{"formula": "BeAl2SiN4", "sg": "Pmn21", "case": "(110) surface", "xc": "r2SCAN", "ionisation energy [eV]": 6.1}
{"formula": "(102)-oriented CdIn2GeAs4 surface", "sg": "#121", "xc": "r²SCAN+rVV10", "ionisation energy [eV]": 5.1}
{"formula": "phoenicochroite (lead chromate oxide)", "case": "(110) facet, NM calculation", "xc": "r2SCAN", "ionisation energy [eV]": 5.8}
{"formula": "Al2Te5", "sg": "C2/m", "case": "(20-1) surface", "xc": "r²SCAN+rVV10", "ionisation energy [eV]": 5.0}
{"formula": "(10-12)-oriented Ba3(BO3)P surface", "sg": "#194", "xc": "r²SCAN+rVV10", "ionisation energy [eV]": 1.9}
{"formula": "(0001)-oriented AlSiS surface", "sg": "#166", "xc": "r2SCAN", "ionisation energy [eV]": 4.8}
{"formula": "CaCd2O3", "sg": "Cmcm", "case": "(001) surface", "xc": "r2SCAN", "ionisation energy [eV]": 4.8}
{"formula": "(0001)-oriented Pr2CF2 surface", "sg": "#164", "xc": "r²SCAN+rVV10", "remark": "4f levels left out", "ionisation energy [eV]": 4.0}
{"formula": "(010)-oriented InSb(P2O7)2 surface", "sg": "#33", "xc": "r2SCAN", "ionisation energy [eV]": 8.8}
{"formula": "Bi2MnScO6", "sg": "P-1", "case": "(110) surface", "xc": "r2SCAN", "ionisation energy [eV]": 3.7}
{"formula": "(11-20)-oriented CdIn4As4Se surface", "sg": "#160", "xc": "r²SCAN+rVV10", "ionisation energy [eV]": 5.2}
{"formula": "(11-20)-oriented LaBiO3 surface", "sg": "#161", "xc": "r2SCAN", "ionisation energy [eV]": 4.5}
{"formula": "(112)-oriented barium ditelluride surface", "sg": "#140", "xc": "r2SCAN", "ionisation energy [eV]": 4.0}
{"formula": "(01-12)-oriented Al6Ge5 surface", "sg": "#167", "xc": "r2SCAN", "ionisation energy [eV]": 4.6}
{"formula": "(001)-oriented Cu2MgSiTe4 surface", "sg": "#121", "xc": "r²SCAN+rVV10", "ionisation energy [eV]": 4.9}
{"formula": "(0001)-oriented MnTi2S6 surface", "sg": "#162", "xc": "r2SCAN", "ionisation energy [eV]": 6.0}
{"formula": "Na2TeO3", "sg": "P21/c", "case": "(100) surface", "xc": "r2SCAN", "ionisation energy [eV]": 5.0}
{"formula": "(110)-oriented chalcopyrite CuBS2 surface", "xc": "r²SCAN+rVV10", "ionisation energy [eV]": 5.6}
{"formula": "(100)-oriented Ca3Ti2O7 surface", "sg": "#36", "xc": "r2SCAN", "ionisation energy [eV]": 4.6}
{"formula": "(001)-oriented orthorhombic dicalcium silicide surface", "xc": "r²SCAN+rVV10", "ionisation energy [eV]": 2.7}
{"formula": "Sr3GaP3", "sg": "Cmce", "case": "(001) surface", "xc": "r²SCAN+rVV10", "ionisation energy [eV]": 3.5}
{"formula": "(001)-oriented CuAl3Sb2Se2 surface", "sg": "#115", "xc": "r2SCAN", "ionisation energy [eV]": 5.5}
{"formula": "(011)-oriented weberite-type Y3TaO7 surface", "sg": "#20", "xc": "r2SCAN", "ionisation energy [eV]": 6.4}
{"formula": "Pb2Te3", "sg": "C2/c", "case": "(11-1) surface", "xc": "r²SCAN+rVV10", "ionisation energy [eV]": 4.5}
{"formula": "(110)-oriented TiSn2O6 surface", "sg": "#136", "xc": "r2SCAN", "ionisation energy [eV]": 7.7}
{"formula": "(101)-oriented Rb2Li2GeO4 surface", "sg": "#2", "xc": "r²SCAN+rVV10", "ionisation energy [eV]": 4.2}
{"formula": "AgIn5Se8", "sg": "P-42m", "case": "(001) surface", "xc": "r²SCAN+rVV10", "ionisation energy [eV]": 5.7}
{"formula": "(100)-oriented Ca5Sn2As6 surface", "sg": "#55", "xc": "r²SCAN+rVV10", "ionisation energy [eV]": 3.4}
{"formula": "(112)-oriented GaAlSb2 surface", "sg": "#115", "xc": "r2SCAN", "ionisation energy [eV]": 4.9}
{"formula": "BaSb2O6", "sg": "P-31m", "case": "(0001) surface", "xc": "r2SCAN", "ionisation energy [eV]": 4.6}
{"formula": "(01-11)-oriented Li2BaMnV2O8 surface", "sg": "#147", "xc": "r²SCAN+U", "ionisation energy [eV]": 4.3}
{"formula": "(001)-oriented PdSiS3 surface", "sg": "#12", "xc": "r2SCAN", "ionisation energy [eV]": 6.3}